Within PET-OMAD-S (machine-learned potential), PbSn2ZnTe4 [#25] is found to have a cell volume per atom of 29.7 Å^3/atom.